Simulation summary

Calculations on MgCu4P3 [#123] with r²SCAN yield a nearest-neighbour spacing d(P–P) of 2.20 Å, a NN Cu–P separation of 2.30 Å and a NN Mg–P separation of 2.95 Å. Calculations on Ca2Pt3GaAl4 [#115] with r²SCAN yield a NN Pt–Al separation of 2.49 Å, a NN Ga–Al separation of 2.56 Å and a NN Ca–Al separation of 3.20 Å. Calculations on C24H24FeN6O2S2 [#2] with r2SCAN+rVV10 yield a NN H–O separation of 1.01 Å, a NN H–C separation of 1.08 Å, a NN N–C separation of 1.18 Å, a nearest-neighbour spacing d(C–C) of 1.38 Å, a NN C–S separation of 1.62 Å and a NN N–Fe separation of 2.07 Å. With r²SCAN, we obtain for Sr2Pd3CuAs4 [P-4m2] a NN Pd–As separation of 2.52 Å, a NN Cu–As separation of 2.57 Å and a NN Sr–As separation of 3.34 Å.